Computed values

Task: estimate the PBEsol on HSE06 geometries result for a complex of a Fe atom occupying a Ga lattice site and an interstitial H atom in wurtzite gallium nitride (space group #186) (charge 0, spin 2, about Cs symmetry, nucleus: Ga with 4 N at 1.94 to 1.96 Å, 2.93 Å from the atom with the most spin, mean of 2 alike).
Answer: e²qQ/h for ⁶⁹Ga -3.69 MHz and atomic spin population (Voronoi partitioning) 0.013 electrons